r2SCAN+rVV10 run on tetragonal LaCuSb2(102) slab in P4/nmm, #129 finished: E_vac − E_F = 3.9 eV
r2SCAN meta-GGA run on K3Sc3Po2Se4 in C2/m finished: total magnetic moment per atom = 0.0 μB per atom
r2SCAN meta-GGA run on orthorhombic Tc2P in Pnma, #62 finished: bulk elastic modulus = 271 GPa
r2SCAN meta-GGA run on rhombohedral LiAsO3(02-21) slab in R3c, #161 finished: surface energy γ = 0.8 J m⁻²
HSE06 hybrid DFT run on monoclinic ThHf2O6 in C2/c, #15 finished: total magnetic moment per atom = 0.0 μB per atom
r2SCAN+rVV10 run on trigonal La9C48O8 in P-3m1, #164 finished: G = 79 GPa, Young modulus = 195 GPa
r2SCAN meta-GGA run on Ba3Ga2N4 in Pnna finished: calculated density = 6.15 g/cc, decomposition energy (negative if stable) = -21 meV per atom, energy of cohesion = 4.16 eV per atom; vs lab value: density 6.148 g/cm³ (orthorhombic, calculated from X-ray cell)
r2SCAN+U run on orthorhombic VO2 in Imma, #74 finished: largest atom-resolved magnetic moment = 0.86 Bohr magnetons, μ_0M_s = 0.35 T, spin polarization ratio at the Fermi energy (absolute value) = 100 %, FM stabilisation energy against the most favourable competing order = 21 meV per magnetic atom
the Bethe-Salpeter equation (on r2SCAN's bands) run on tetragonal NaAlO2 in I-42d, #122 finished: S_1 exciton binding energy (BSE) = 0.992 eV, energy separation from S_1 to the first bright excitonic state = 337 meV, energy spacing from the lowest singlet exciton (S_1) to the first nondark one = 0.000 meV
r2SCAN, initial state alone run on Bi2Mg8Te5 in P3m1, element: Te finished: mean initial-state E_B(Te 3d5/2) = 571.35 eV, initial-state ΔE_B of Te 3d5/2 (max − min over sites) = 0.09 eV
r2SCAN meta-GGA run on tetragonal BiFeBr4 in P4/nnc, #126 finished: volume = 34 Å³/atom
r2SCAN meta-GGA run on Ir4Al5 in I4/mmm finished: calculated density = 12.20 g/cc, decomposition energy (negative if stable) = 83 meV per atom, energy of cohesion = 6.06 eV per atom, DOS at E_F = 0.35 per eV per atom